Calculated properties

formula & symmetry & system & functional & lattice parameter a [Å] & c lattice constant [Å] & doped-site bond distance d_avg, averaged over the 3 nearest neighbours [Å] & relative change in mean atomic volume [%] \\
\hline
ordered WSe1.25Te0.75 & P3m1 & Se-site P (site 3 of 5), doped with 20% phosphorus & r2SCAN+D3(BJ) & 3.384 & 26.62 & 2.393 & -1.234 \\